First-principles data

orthorhombic CuYS₂ [Pnma, orthorhombic] by HISS → computed smallest direct gap 2.693 eV
monoclinic LaAs₂ [P2₁/c, monoclinic] by PBEsol (remark: doubtful: the gap is so narrow that the bands may be crossed or inverted) → computed smallest direct gap 0.688 eV